{"formula": "Se-doped GaSb (F-43m, 6.25% of Sb sites substituted, 1.1×10²¹ cm⁻³)", "case": "periodically arranged neutral impurities, cell dimensions from r2SCAN+rVV10 for the undoped crystal, no spin-orbit interaction", "xc": "HSE06 on r²SCAN geometries", "remark": "not checked against measurements", "retained spectral weight (unfolded band, Fermi surface) [%]": 61, "Se character of the band at the Fermi surface [%]": 7.0, "site-projected band weight at the Fermi surface (replaced atom, before doping) [%]": 3.3}